We ran r²SCAN+rVV10 on the band of the Hf-O stretch of O bonded to Hf and Si (mixed with the skeletal bend at Si bonded to two C, N and O; one mode per cell) at the reacting site after the step O-H* + SiMe2(NMe2)2 → O-SiMe2(NMe2)* + HNMe2 on hydroxylated monoclinic HfO₂(1̄11) with terminal and bridging OH densities of 2.3 and 2.3 nm⁻² respectively (1.3 nm² supercell) (remark: such values missed their lab check in r2SCAN+rVV10; the product may have lower forms; less sure, as it couples to atoms that were held) and found that its harm. freq. is 490 cm^-1 and its harmonic vibrational frequency upon H-to-D isotopic substitution is 462 cm^-1.
When the band of the Si-O stretch of OH bonded to Si (mixed with the bend of OH bonded to Si; the highest in wavenumber of 3 such; one mode per cell) at the reacting site after the step O-SiHCl2* + H2O → O-SiHCl(OH)* + HCl (earlier: SiHCl3 binds at O-H and loses Cl as HCl) on amorphous SiO₂ with 4.1 OH/nm² (1.5 nm² supercell) is calculated with DFT-PBEsol (remark: such values missed their lab check in r2SCAN+rVV10; one small patch, and a learned potential made the glass; the product may have lower forms), the harm. freq. is 1031 cm^-1.
We ran DFT-PBEsol on the band of the antisymmetric Ge-H stretch of GeH3 bonded to Si (2 modes per cell) at the reacting site after the step Ge2H6(g) → GeH3* + GeH3* (at the two atoms of one dimer (bare Si and bare Sn)) on otherwise H-covered Si(001)-2×1 (2.4 nm² cell) (remark: the product may have lower forms) and found that its intensity-weighted band centre (harmonic) is 2080 cm^-1.